Simulation summary

DFT-HSE06 run on monoclinic Na4HClBr2 (space group P2/m) finished: formation energy = -1.37 eV/atom